1. WCo2 in I4/mmm, No. 139: r²SCAN formation energy from the elements 0.14 eV per atom
2. CdGa4ON4 in P3m1, No. 156: r²SCAN formation energy from the elements -0.73 eV per atom